r2SCAN+rVV10 predicts that amorphous Ge30S38Sb9Si23 (remark: a learned potential made the glass) has a density of 3.385 g/cm³, a Young's modulus of 39.948 GPa, a mean coordination of 3.133, a mean bond length of 2.359 Å and a formation energy of -0.211 eV/atom.
r2SCAN+rVV10 gives amorphous Ge13Se47Si18Te22 (remark: a learned potential made the glass; this method failed its lab check; its conductivities tend to be low) a Allen-Feldman thermal conductivity (100 K) of 0.123 W/(m K), a Allen-Feldman thermal conductivity (150 K) of 0.131 W/(m K), a Allen-Feldman thermal conductivity (200 K) of 0.135 W/(m K), a Allen-Feldman thermal conductivity (250 K) of 0.137 W/(m K), a Allen-Feldman thermal conductivity (400 K) of 0.140 W/(m K) and a Allen-Feldman thermal conductivity (500 K) of 0.141 W/(m K).